Calculated properties

Within SG4, Ti3TaC2N2 (space group No. 166) (+2.25% isotropic strain within the (10-10) plane) is found to have a calculated band gap of 0.00 eV. Within vdW-DF-C09, HfZrVS6 (space group No. 149) is found to have a density of states within about 0.2 eV of the Fermi level of 0.487 states/eV per atom, a spin polarisation near the Fermi level of 93.63 % and a largest spin moment on one atom of 1.058 μB. MgSc2TiO (space group No. 123) was studied in GGA-PBEsol, where its volume equals 16.3 Å³ per atom. Within SevenNet-l3i5 (machine-learned potential), ZrTaNbSb (space group I4/mmm) is found to have a volume of 20.2 Å³ per atom. CsKLiSb (space group No. 11) was studied in HSE, where its calculated band gap equals 1.70 eV. ZrCo2Al (space group Pm-3m) was studied in MS0, where its density of states within about 0.4 eV of the Fermi level equals 0.448 states/eV per atom, its spin polarisation near the Fermi level equals 25.88 % and its largest spin moment on one atom equals 1.036 μB. Within rev-vdW-DF2, SrCaAs4O8 (space group No. 8) is found to have a mean electron effective mass of 1.43 electron masses. Within r2SCAN+rVV10, 4H-SnS2 (space group P63mc) (at 8 GPa) is found to have a median energy of the optical transitions of 5.627 eV. cubic perovskite BaNbO3 (space group No. 221) (at 3 GPa) was studied in SCAN, where its density of states within about 0.2 eV of the Fermi level equals 0.252 states/eV per atom. Within PET-OMAD-S (machine-learned potential), Sr2CoNbO6 (space group Fm-3m) is found to have a volume of 11.5 Å³ per atom. In3PAs2 (space group Imm2) (-0.8% biaxial strain in the (001) plane) was studied in GFN1-xTB (tight binding), where its energy relative to the unstrained cell equals 0.614 meV/atom and its mean in-plane stress, positive in tension equals -0.450 GPa. Within PET-OMAD-S (machine-learned potential), CuInGa4Se8 (space group No. 111) is found to have a formation energy of -0.52 eV per atom.